r2SCAN gives CaPt2Cu3 (P6/mmm) a volume per atom of 16 Å3/atom.

PBE gives ScMgPt (Fddd) a volume per atom of 20 Å3/atom.

HSE06 predicts that Cu2GeTe3 (copper germanium telluride) (Cc, monoclinic) has a volume per atom of 27 Å3/atom.

r2SCAN+rVV10 gives Na6PdI6Br2 (Fm-3m) a volume per atom of 32 Å3/atom.